With r2SCAN+rVV10, we obtain for Al (111) (Fm-3m) deposited on YNi2 (111) (Fd-3m) a work of separation per unit area of 3.34 J m-2, a shortest interatomic distance across the interface of 2.36 Å and a contact potential difference of 0.484 eV.

Calculations on TiAl3 (112) (I4/mmm) deposited on HoHg (110) (Pm-3m) with r2SCAN+rVV10 yield a work of separation per unit area of 2.36 J m-2, a shortest interatomic distance across the interface of 2.72 Å and a contact potential difference of 0.362 eV.